Calculated properties

According to r2SCAN+rVV10, AlMe3 adsorbed on α-cristobalite SiO2(101) with 4.9 Cl per nm² (coverage 0.61 per nm², reacted: split into AlC2H6Cl (with Cl from the surface, unbound) and CH3 (on Si), 1 Al-C bond opened) (remark: not checked against measurements; counts from the monomer, though the vapour can be largely dimers; other products may be lower) has a reactive adsorption energy from the gas (negative if exothermic) of -1.48 eV. At the r2SCAN+rVV10 level, a freestanding (11-20)-oriented α-Al2O3 (corundum structure, R-3c) film 6 cation layers thick (indexed with a = 4.8 Å, b = 4.8 Å, c = 13.0 Å, coverage of 1 NH3 per 36 Å² on each surface) (remark: not checked against measurements) shows a mean cation–anion bond length in cation layer 1 (numbered from the surface, average of the two faces) of 1.870 Å, a mean cation–anion bond length in cation layer 2 (numbered from the surface, average of the two faces) of 1.899 Å and a mean cation–anion bond length in cation layer 3 (numbered from the surface, average of the two faces) of 1.899 Å. At the transition-state theory on optB88-vdW//r2SCAN+rVV10 level, HfCl4 adsorbed on a full inhibitor layer of butanal (bound by butanal → C4H7O* + ½ H2; 3.8 per nm²), less one molecule per cell, on bare Ru(0001) (1.57 nm² cell, gas at 10 Pa) (remark: not checked against measurements; the inhibitors move aside, over an unknown barrier; with estimated vibrations) shows a log10 θ_eq of the intact molecule at 250 °C, neglecting reactions of 0.0. At the rev-vdW-DF2 level, the elementary step SiCl2N(C(CH3)(NCH3))(CH3)* → SiCl2* + Me-amd* on CsCl-structured RuSi(110) with mixed Ru/Si termination (Me-amd: N,N'-dimethylacetamidinate) (remark: this method missed its lab check) shows an intrinsic activation energy of the surface step, from the adsorbed reactant of 0.39 eV. According to DFT-LDA, polar orthorhombic (Pca21) Hf0.5Zr0.5O2 with Be on 3.12% of the cation sites and compensating vacancies on 1.56% of the O sites ((111) film at -2% biaxial strain, one quasi-random Zr16Hf15BeO63 cell, single domain, axis 1 the long one and 3 along the polarization as counted from fluorite) (remark: not checked against measurements) has an elastic constant C44 of 89 GPa, an elastic constant C55 of 95 GPa and an elastic constant C66 of 128 GPa. According to RPBE//rev-vdW-DF2, the loss of one Cl atom from adsorbed SiCl2N(CH3)2 to the Co/Si-terminated CoSi(100) surface, leaving SiClN(CH3)2* and Cl* has an intrinsic activation energy of the surface step, from the adsorbed reactant of 0.71 eV. At the PBEsol on HSE06 geometries level, Li on Zn's site next to N on O's site in InGaZnO4 (P2/m) (Ga and Zn ordered in rows, charge +1, spin 1/2, on the O site with 2 Ga and 2 Zn at a mean 2.03 Å, about C1 symmetry, nucleus: O with 1 N at 1.35 Å and 1 In at 2.16 Å, 1.35 Å from the atom with the most spin) (remark: this charge is never the stable one) shows an a_iso(¹⁷O) of -15.3 MHz, an electron–nuclear dipolar coupling constant T for ¹⁷O (A∥ = A_iso + 2T) of -56.5 MHz, an oxygen-17 quadrupole coupling constant (QCC) of -10.8 MHz and a ∫(ρ↑ − ρ↓) dV over the atom's Voronoi cell of 0.340 electrons. According to r2SCAN meta-GGA, C-on-As substitution at the Ga-core perfect 60° dislocation of GaAs (F-43m, No. 216) (Burgers vector 1/2⟨110⟩, line along ⟨110⟩, glide plane (111), core structure: glide set, with a 5/7 ring and a single period, one defect per 16.0 Å of line) (remark: this method missed its lab check in Si; includes the potential of a charged line, which depends on the cell) has a binding energy to the dislocation in charge state -1 (positive = attractive) of 0.69 eV.